DFT (r2SCAN) run on alpha-germanium nitride finished: shear modulus = 99.3 GPa, Young's modulus = 253 GPa, Poisson ratio = 0.27, density = 5.24 g/cm³, hydrostatic bulk modulus = 186 GPa, universal anisotropy index = 0.10 [experiment: density 5.25 g/cm³ (α), bulk modulus 178 GPa (α); Ge3N4 (γ, spinel, Fd-3m): shear modulus 141 GPa (nanoindentation)]
DFT (r2SCAN) run on Ge₃La₃Rh₂ [Cmcm, no. 63] finished: shear modulus = 22.7 GPa, Young's modulus = 62.2 GPa, Poisson ratio = 0.37, density = 7.58 g/cm³, hydrostatic bulk modulus = 76.5 GPa, universal anisotropy index = 0.67
DFT (r2SCAN) run on InY₅ [Cmmm, no. 65] finished: shear modulus = 26.4 GPa, Young's modulus = 66.3 GPa, Poisson ratio = 0.25, density = 5.06 g/cm³, hydrostatic bulk modulus = 45.0 GPa, universal anisotropy index = 0.52
DFT (r2SCAN) run on Ga₃NiRh₂Zr₃ [P-62m, no. 189] finished: shear modulus = 62.8 GPa, Young's modulus = 166 GPa, Poisson ratio = 0.33, density = 8.37 g/cm³, hydrostatic bulk modulus = 159 GPa, universal anisotropy index = 0.95
r2SCAN+U run on huntite-type terbium iron borate finished: shear modulus = 59.9 GPa, Young's modulus = 162 GPa, Poisson ratio = 0.35, density = 4.66 g/cm³, hydrostatic bulk modulus = 174 GPa, universal anisotropy index = 1.7
r2SCAN+rVV10 run on C₁₀H₁₈N₂NiO₈ [P2₁/c, no. 14] finished: shear modulus = 10.5 GPa, Young's modulus = 27.0 GPa, Poisson ratio = 0.29, density = 1.69 g/cm³, hydrostatic bulk modulus = 19.5 GPa, universal anisotropy index = 1.1
DFT (r2SCAN) run on lithium arsenide (Li₃As) [P6₃/mmc, no. 194] finished: shear modulus = 32.4 GPa, Young's modulus = 75.2 GPa, Poisson ratio = 0.16, density = 2.49 g/cm³, hydrostatic bulk modulus = 36.8 GPa, universal anisotropy index = 0.47 [experiment: density 2.45 g/cm³ (X-ray density)]
DFT (r2SCAN) run on Ta3Mn4Al [P4/mmm] finished: shear modulus = 97.2 GPa, Young's modulus = 246 GPa, Poisson ratio = 0.27, density = 11.2 g/cm³, hydrostatic bulk modulus = 173 GPa, universal anisotropy index = 0.11